Simulation summary

Cs2PdHgCl6 (100) (space group I4/mmm), thickness t = 14.8 Å
functional: LDA
VBM depth below vacuum: 6.15 eV

BaYAuTe3 (space group Cmcm)
functional: PBEsol
harmonic average of the effective mass of holes over crystal directions: 0.240 m₀
50th-percentile optical transition energy: 3.368 eV

Ag3GaTe4 (space group I-42m), neutral V_{Te}, 32-site supercell
functional: r2SCAN
mean radial shift ⟨Δr⟩ of the defect's first neighbours (negative if inward): 0.693 Å
largest host-atom relaxation distance: 0.813 Å

LaTi3O7 (space group P21/m), S substituting for O (site 5 of 7), 1 in 28
functional: r2SCAN
remark: doubtful: the average over energy may be far from the value at the Fermi level itself, and can even change the other way
mean density of states in a window of roughly ±0.4 eV centred on EF: 0.304 states/eV per atom

KSn2Se2S2 (space group P1)
functional: PBEsol
mean atomic volume: 30.5 Å3/atom

Ga9NAs8 (space group P31m), neutral V_{Ga} (site 3 of 4), 36-atom supercell, referenced to the pure elements
functional: PET-OMat-S (machine-learned potential)
E_form: 2.86 eV

TaPdCu4 (space group F-43m), Hf_{Ta}, 1-in-4 replacement
functional: r2SCAN
remark: doubtful: the average over energy may be far from the value at the Fermi level itself, and can even change the other way
mean density of states in a window of roughly ±0.4 eV centred on EF: 0.449 states/eV per atom

CdHg2Zn2Te5 (space group Cm)
functional: r2SCAN
calculated largest energy gap near the Fermi level: 0.548 eV
calculated occupied-unoccupied gap: 0.548 eV

Ag5Cu (010) (space group Amm2), thickness t = 4.2 Å
functional: HSE12
remark: doubtful: it includes the strain energy of another functional's geometry
surface energy σ: 0.94 J/m^2

Co11Cu3 (space group P-6m2)
functional: r2SCAN
enthalpy of formation: 0.05 eV per atom

Bi4Ta2O11 (space group P-1), Ru_{Ta} (site 2 of 2), 1-in-4 replacement
functional: mTASK
total magnetic moment per cell: 2.999 μB
largest local magnetic moment (spin contribution): 2.126 μB

CoNi2Al4 (100) (space group C2/m), thickness t = 8.8 Å
functional: r2SCAN
average nearest-neighbour interatomic distance: 2.396 Å
height difference between the highest and lowest nuclei in the film: 7.756 Å
shortest interatomic distance: 2.367 Å